First-principles data

## GdTiSbO6 (P312)
r2SCAN meta-GGA results
mean Bader basin volume (Gd): 15.1 Å³
mean Bader basin volume (Ti): 6.8 Å³
mean Bader basin volume (Sb): 8.8 Å³
mean Bader basin volume (O): 14.1 Å³